Computed values

HSE06 on r2SCAN geometries predicts that an H atom (neighbours Zn at 1.73 Å (which has 3 O), Zn at 1.96 Å (4 O); nearest O at 2.28 and 2.52 Å) at interstitial H (charge 0; as H on metal; nearest metals Zn at 1.7 Å, Zn at 2.0 Å, Ga at 2.6 Å, Ga at 3.3 Å and In at 3.3 Å) in non-crystalline In–Ga–Zn oxide with [In]:[Ga]:[Zn] = 1:1:2 (remark: a learned potential made the glass; the structure isn't a minimum in HSE06; this form is never the stable one in HSE06) has a net s spin on the atom (in its PAW sphere) of 0.213 electrons.